Computed values

scandium gallium aluminum nitride Sc3GaAl3N7 [R3m]; r2SCAN; formation energy -1.54 eV per atom
Rh2Zn3Pt3 [C222]; r2SCAN+SOC; formation energy -0.32 eV per atom
Ti8Ru3Cu5 [P4mm]; OFR2 (remark: doubtful: it includes the strain energy of another functional's geometry); formation energy -0.17 eV per atom
sodium uranium oxide Na2UO4 [Cmmm]; GAM; formation energy -2.31 eV per atom; vs measured: Na2UO4 (α, Pbam): formation enthalpy = -452.5 kcal/mol (298 K)